At the PBEsol level, the ledge along [001] on the (110)-oriented surface of WSi2 (C11b structure, unreconstructed, one layer high, from the vicinal (310) surface with terraces 4.5 Å wide, for the W atom with 6 neighbours within 3.13 Å) shows a displacement Δz from the ideal bulk site along the outward normal of the vicinal surface of -0.17 angstrom, a mean signed deviation of bond lengths from their bulk values of -3.4 % and a centre of gravity of the occupied d states referenced to the Fermi energy of -2.25 eV. At the PBEsol level, the ledge along [010] on the (100)-oriented surface of Cu in Fm-3m, No. 225 (6-fold coordinated Cu atom (neighbors within 3.03 Å) on the stepped (301) surface with 5.3 Å wide terraces and unreconstructed single-layer steps) shows a displacement Δz from the ideal bulk site along the outward normal of the vicinal surface of -0.14 angstrom, a mean signed deviation of bond lengths from their bulk values of -2.7 % and a centre of gravity of the occupied d states referenced to the Fermi energy of -2.28 eV. According to r2SCAN, the (110) face of PbTe in Fm-3m, No. 225 (16.2 Å slab, relaxed in the 1×1 cell, cut between atomic planes 2.31 Å apart, with Pb and Te outermost on both sides, on one of the slab's two faces, for the Te atom 0.37 Å below the outermost atom) has an outward relaxation relative to the bulk-terminated position of 0.20 angstrom, an in-plane displacement from the bulk position of 0.44 angstrom, a net Bader charge of -0.72 e and a shortest tellurium-lead distance of 3.055 angstrom. At the PBEsol level, the step along [1-10] on the (110) surface of RuAl in Pm-3m (unreconstructed, one layer high, from the vicinal (3 3 -1) surface with terraces 8.9 Å wide, lowest-energy edge termination in PBEsol at midway chemical potentials, whose least coordinated atom is Al with 7 neighbours, with 0.5 more Al atoms per period than the crystal and its terraces would have, for the Al atom with 7 neighbours within 3.09 Å) shows a displacement Δz from the ideal bulk site along the outward normal of the vicinal surface of -0.16 angstrom and a mean signed deviation of bond lengths from their bulk values of -2.6 %. According to r2SCAN, the (111) face of MoSi2 in I4/mmm, No. 139 (C11b structure, 16.3 Å slab, Si-terminated on both sides, cleaved at the 0.37 Å interlayer spacing, relaxed in a 1×1 cell, Si atom 1.23 Å below the topmost atom) has an outward relaxation relative to the bulk-terminated position of -0.06 angstrom, an in-plane displacement from the bulk position of 0.03 angstrom, a net Bader charge of -0.10 e and a closest Si–Si separation of 2.566 angstrom. According to PBEsol, the close-packed A-step edge (square microfacet) on the (111) face of NiSi2 (fluorite structure, unreconstructed, Si-Ni-Si trilayer-terminated terraces, stoichiometric single-layer step, vicinal (223) surface, terrace width 15.4 Å, most stable edge termination in PBEsol at mid-range chemical potentials, lowest-coordinated atom 5-fold Si, for the 5-fold coordinated Ni atom (cutoff 2.80 Å)) has a displacement Δz from the ideal bulk site along the outward normal of the vicinal surface of -0.19 angstrom, a mean signed deviation of bond lengths from their bulk values of -3.2 % and a centre of gravity of the occupied d states referenced to the Fermi energy of -2.53 eV. According to PBEsol, the B step (close-packed, with a triangular microfacet) on the (111) surface of CoSi2 (fluorite structure, unreconstructed, terrace ending in a whole Si-Co-Si layer, one layer high, from the vicinal (553) surface with terraces 14.1 Å wide, second lowest-energy edge termination in PBEsol at midway chemical potentials, whose least coordinated atom is Si with 4 neighbours, with 1 more Si atom per period than the crystal and its terraces would have, mean over the Co atoms with 7 neighbours within 2.76 Å) has a displacement Δz from the ideal bulk site along the outward normal of the vicinal surface of 0.02 angstrom, a mean signed deviation of bond lengths from their bulk values of -0.3 % and a centre of gravity of the occupied d states referenced to the Fermi energy of -2.16 eV. At the PBEsol level, the ledge along [-12-10] on the (10-10)-oriented surface of Ru in P6_3/mmc, No. 194 ((30-31) vicinal slab, no reconstruction, step height 1 layer, terrace width 12.7 Å, short first interlayer spacing on the terrace, lowest-energy step-edge termination (PBEsol), minimum coordination number 8 at Ru, mean for Ru sites of coordination number 8 within 3.15 Å) shows a displacement Δz from the ideal bulk site along the outward normal of the vicinal surface of -0.12 angstrom, a mean signed deviation of bond lengths from their bulk values of -1.5 % and a centre of gravity of the occupied d states referenced to the Fermi energy of -2.66 eV. According to PBEsol, the ledge along [010] on the (100) surface terminated by the Al layer of NiAl in Pm-3m, No. 221 (single-height step on vicinal (201) with 5.7 Å wide terraces, no reconstruction, PBEsol lowest-energy edge at midpoint chemical potentials, minimum coordination number 8 at Al, Al-deficient by 0.5 atoms per repeat unit with respect to the bulk and terraces, at the Ni site with coordination number 13 within 2.98 Å) has a displacement Δz from the ideal bulk site along the outward normal of the vicinal surface of 0.06 angstrom, a mean signed deviation of bond lengths from their bulk values of 0.2 % and a centre of gravity of the occupied d states referenced to the Fermi energy of -2.36 eV. According to PBEsol, the step along [-111] on the (211) surface of Mo in Im-3m (unreconstructed, one layer high, from the vicinal (523) surface with terraces 11.1 Å wide, mean over the Mo atoms with 8 neighbours within 3.25 Å) has a displacement Δz from the ideal bulk site along the outward normal of the vicinal surface of -0.19 angstrom, a mean signed deviation of bond lengths from their bulk values of -2.8 % and a centre of gravity of the occupied d states referenced to the Fermi energy of -2.20 eV. According to r2SCAN, the (111) face of Al in Fm-3m, No. 225 (16.1 Å slab model cut between planes separated by 2.30 Å, positions optimized in a (1×1) cell, aluminum site 2.32 Å deeper than the outermost atom) has an outward relaxation relative to the bulk-terminated position of 0.00 angstrom, an in-plane displacement from the bulk position of 0.00 angstrom, a net Bader charge of -0.02 e and a closest Al–Al separation of 2.818 angstrom. At the PBEsol level, the step along [011] on the (100) surface of Ir in Fm-3m (unreconstructed, one layer high, from the vicinal (5 -1 1) surface with terraces 6.8 Å wide, for the Ir atom with 8 neighbours within 3.25 Å) shows a displacement Δz from the ideal bulk site along the outward normal of the vicinal surface of -0.11 angstrom, a mean signed deviation of bond lengths from their bulk values of -1.7 % and a centre of gravity of the occupied d states referenced to the Fermi energy of -3.02 eV. At the PBEsol level, the open step along [11-2] on the (111) surface of Al3Sc (L12 structure, unreconstructed, one layer high, from the vicinal (243) surface with terraces 8.6 Å wide, second lowest-energy edge termination in PBEsol at midway chemical potentials, whose least coordinated atom is Al with 6 neighbours, with 0.33 fewer Sc atoms per period than the crystal and its terraces would have, mean over the Al atoms with 6 neighbours within 3.46 Å) shows a displacement Δz from the ideal bulk site along the outward normal of the vicinal surface of -0.04 angstrom and a mean signed deviation of bond lengths from their bulk values of -2.1 %. At the r2SCAN level, the (111) surface of SiC in F-43m (20.1 Å slab, relaxed in the 1×1 cell, cut between atomic planes 1.89 Å apart, with Si outermost on one side and C on the other, on the side cut with Si outermost, for the C atom 0.61 Å below the outermost atom) (remark: may depend on the slab's thickness) shows an outward relaxation relative to the bulk-terminated position of 0.01 angstrom, an in-plane displacement from the bulk position of 0.00 angstrom, a net Bader charge of -2.74 e, a shortest carbon-silicon distance of 1.881 angstrom and a local magnetic moment of 0.09 μB. According to PBEsol, the square-microfaceted, densely packed step (type A) on the (111) surface, terminated by N atoms, of TiN in Fm-3m, No. 225 (single-height step on vicinal (113) with 4.3 Å wide terraces, no reconstruction, PBEsol lowest-energy edge at midpoint chemical potentials, minimum coordination number 3 at N, N-deficient by 0.33 atoms per repeat unit with respect to the bulk and terraces, at the N site with coordination number 5 within 2.53 Å) has a displacement Δz from the ideal bulk site along the outward normal of the vicinal surface of -0.03 angstrom and a mean signed deviation of bond lengths from their bulk values of -0.4 %.